DFT results

At the r²SCAN+U level, copper metavanadate (C2/c, monoclinic) shows a shear modulus of 31 GPa and a Young's modulus of 82 GPa.
According to r²SCAN+rVV10, Ca3OBr6 (P-3) has a density of 3.42 g/cm³, an energy above competing phases of 8 meV/atom and a cohesive energy of 3.89 eV/atom.
At the r²SCAN level, a helium interstitial in Ru2 Zr1 (P6_3/mmc, hexagonal) shows a change of the cell's net moment with one He atom added of 0.00 μB.
According to r²SCAN, the (11-20) surface of Sr3SnSeS3 (R3m) has a surface energy of 0.49 J/m2.
According to r²SCAN+rVV10, K2 Sb2 Te2 Ti3 (P-3m1, trigonal) (orbitals: K Sb Te Ti) has a share of Ti d in the states at a free layer's Fermi level of 65 %.
According to r²SCAN, K1 O9 Rb1 Si4 (P-1, triclinic) has a formation energy of -2.83 eV/atom.
At the HSE level, Al3 La3 O12 Sc2 (Ia-3d, cubic) shows a calculated least direct gap of 5.36 eV, a calculated band gap with spin-orbit coupling of 5.34 eV, a density of 5.05 g/cm³ and an energy above competing phases of 9 meV/atom.
According to r²SCAN, Pd2 Sn1 Sr1 (P6_3/mmc, hexagonal) has a formation energy of -0.73 eV/atom.
According to r²SCAN, Ag1 Ga1 Pd2 Se4 (Pmmn, orthorhombic) has a shear modulus of 16 GPa and a Young's modulus of 44 GPa.
At the PBEsol with ACBN0's U's level, Sr4SmAsS4 (I4/m) (remark: 4f levels left out) shows a mean U of the most electronegative anion's p shell by ACBN0 of 4.9 eV.
In experiments on WSe2 (P63/mmc), the Young's modulus is 258.6 GPa (monolayer). According to r²SCAN+rVV10, 2H-WSe2 (P63/mmc) has a shear modulus of 38 GPa and a Young's modulus of 92 GPa.
According to HSE, Cl6 Ga3 Sb1 (P2_1, monoclinic) has a calculated least direct gap of 3.99 eV.